GGA-PBEsol predicts that substitutional cadmium on the silver site (Cd_Ag) in PtAg2Cu3 in Pmmm (site fraction 1/12) has an electronic density of states near the Fermi level (within about 0.4 eV) of 0.338 states/eV per atom. r²SCAN predicts that substitutional indium on the zinc site (In_Zn) (site 1 of 2) in CrZn6 in I4/mmm (site fraction 1/24) has an electronic density of states near the Fermi level (within about 0.4 eV) of 0.327 states/eV per atom, a spin polarisation of the electronic states near the Fermi level of -1.06 %, a total spin magnetic moment of the cell of 0.242 μB and a maximum local spin moment of 2.973 μB. HSE gives a (010)-oriented surface of W4Mo2C3 in Cm (t_film = 9.0 Å) (remark: doubtful: it includes the strain energy of another functional's geometry) a surface energy γ of 3.4 J m⁻². r2SCAN+D3(BJ)-ATM predicts that substitutional zirconium on the lutetium site (Zr_Lu) in LuCuO2 in R-3m (site fraction 1/7) has a total spin magnetic moment of the cell of 0.998 μB and a maximum local spin moment of 0.322 μB. HSE predicts that CeIrGe3 in I4mm has a computed bandgap energy of 0.0 eV. Measurements on CeIrGe3 (I4mm) find a band gap of 0 eV (BaNiSn3 type, a metal, no gap). r2SCAN+rVV10+SOC predicts that W5Mo4 in C2/m has an electronic density of states near the Fermi level (within about 0.2 eV) of 0.440 states/eV per atom. r²SCAN predicts that Zr2Pd2AlSb in I-42d (remark: without LO-TO splitting) has a highest phonon wavenumber at q = 0 (without LO–TO splitting) of 295 1/cm. GGA-PBEsol predicts that a (001)-oriented surface of Mg2Au9 in C2/m (t_film = 18.7 Å) has a surface energy γ of 1.3 J m⁻².